Calculated properties

At the r²SCAN level, the (11-20) 180° domain wall in R3c LiNbO3 (Y-type domain wall, biaxial strain of +3% (⊥ c)) shows a domain wall width (2ξ, tanh profile) of 2.7 Å.
At the GGA-PBEsol level, the (11-20) 180° domain wall in R3c LiTaO3 (the Y wall) shows a domain wall width (2ξ, tanh profile) of 2.8 Å.
At the r²SCAN level, the 180° domain wall on (100) in tetragonal KNbO3 (at -1% biaxial strain across the polar axis) (remark: the same calculation in r2SCAN+rVV10 missed its lab check) shows a domain wall width (2ξ, tanh profile) of 2.0 Å.
At the GGA-PBEsol level, the 180° (100) domain wall of tetragonal PbTiO3 (biaxially strained by -1% in the plane perpendicular to the polarization) (remark: the same calculation in r2SCAN+rVV10 missed its lab check) shows a domain wall width (2ξ, tanh profile) of 2.2 Å.